Simulation summary

PBEsol predicts that VMoF6 (R-3) (+2.25% uniaxial strain along [11-20]) has a cell volume per atom of 13.6 Å³ per atom.
GW (G0W0@r2SCAN) predicts that NaNbO2 (P6_3/mmc, No. 194) has a calculated band gap Eg of 2.26 eV.
PET-OMat-S (machine-learned potential) gives BiMg4P2Rb (P4/mmm, No. 123) a formation energy from the elements of -0.48 eV/atom.
r2SCAN+rVV10 predicts that HfSSe5Sn2 (P3m1, No. 156) has a calculated minimum direct energy gap of 1.315 eV.